First-principles data

We ran r²SCAN with spin–orbit coupling on Ru5Nb3B2 [P4/mbm, No. 127] (remark: The undoped crystal's own electrons and holes change the coefficient by 10 μV/K or more up to 10²¹ per cm³ at 300 K, up to 10²¹ at 600 K and up to 10²¹ at 900 K, and the second set's often at heavier doping and lower temperature too. Those values hang on the overlap, and on giving electrons and holes the same relaxation time. r2SCAN can close a real gap) and found that its intrinsic S_cc(300 K) is -1 μV K⁻¹.
When Ti5AuGa4 [P4/mmm] is calculated with r²SCAN, the main component V_zz of the EFG tensor at Au is -18.1 ×10²¹ V/m², the gold electric field gradient (EFG) asymmetry parameter is 0.04, the magnitude of C_Q(Au) is 240 MHz and the max. NQR freq. (Au) is 120 MHz.